Calculated properties

Within r2SCAN+SOC, SrGa2Al (001) (Pnma, No. 62) (5.7 Å slab) is found to have a density of states within about 0.2 eV of the Fermi level of 0.387 states/eV per atom.

Within vdW-DF-cx, RuPd3SiGe3 (Pm) is found to have a density of states within about 0.4 eV of the Fermi level of 0.315 states/eV per atom and an energy of mixing from RuPd3Ge4 and RuPd3Si4 in the Pm structure of 9.729 meV/atom.

CoTi2Si2 (P4/mbm) was studied in GGA-PBEsol, where its lowest optical phonon at the zone centre (negative if imaginary) equals 137.3 cm⁻¹.

Fe2Co4PdPt5 (Cm, No. 8) was studied in GGA-PBEsol, where its density equals 15.01 g/cm³, its mean distance to the nearest neighbour equals 2.502 Å, its lattice constant a equals 25.80 Å, its lattice constant b equals 2.675 Å, its lattice constant c equals 4.651 Å and its β of the conventional cell equals 99.85 °.

La2Rh3Hg (R-3m, No. 166) was studied in r²SCAN, where its volume equals 20.1 Å³/atom.

Within HISS, σ-nickel(II) pyrophosphate (010) (4.9 Å slab) (remark: not the ground state) is found to have a largest spin moment on one atom of 1.779 μB.

Within PET-OMat-S (machine-learned potential), ZrScTi2Ni8Al4 (I4/mmm, No. 139) is found to have a shear modulus (Hill average) of 55.07 GPa, a Young's modulus (Hill average) of 147.4 GPa, a highest zone-centre vibration of the computed cell of 334.8 cm⁻¹, an energy of mixing from ScTiNi4Al2 and ZrTiNi4Al2 in the P4/mmm structure of 0.298 meV/atom, a Poisson's ratio (Hill average) of 0.338 and a longitudinal speed of sound in a polycrystal of 6.000 km/s.

Within r2SCAN+rVV10, the (100) surface of VCr8 (I4/mmm) (12.7 Å film) (remark: doubtful: it includes the strain energy of another functional's geometry) is found to have a surface energy of 4.44 J/m2.

Within r2SCAN+rVV10, Ge substituting for Sn (site 1 of 2) in SnS2 (R-3m) (1 in 12) is found to have a substitution energy of 0.97 eV.

The (110) surface of HfTiTaPd (P4mm) (11.4 Å film) was studied in HSE, where its work function equals 4.08 eV.

Within HSE12, WMo9 (110) (P4/mmm, No. 123) (8.9 Å slab) (remark: doubtful) is found to have a density of states within about 0.2 eV of the Fermi level of 0.584 states/eV per atom.

Within r²SCAN, Zr2AgZn6 (P6/mmm, No. 191) is found to have a lattice constant a of 7.569 Å and a lattice constant c of 2.997 Å.

Silicon on the tin site in PtPd9Sn2 (P4/mmm, No. 123) (1 of 8 replaced) was studied in MACE-MPA-0 (machine-learned potential), where its substitution energy equals 0.45 eV.

Within BEEF-vdW, Sr3CaPt2Cu2Al8 (Cm, No. 8) (remark: doubtful: it includes the strain energy of another functional's geometry) is found to have a formation energy of -0.51 eV/atom.

Y5Ir2In4 (Pbam, No. 55) was studied in r²SCAN, where its lattice constant a equals 8.005 Å, its lattice constant b equals 18.11 Å and its lattice constant c equals 3.666 Å.

Within DFT-LDA, NbCo3NiAg (R3m, No. 160) is found to have a transverse speed of sound in a polycrystal of 3.248 km/s and an elastic Debye temperature of 474.4 K.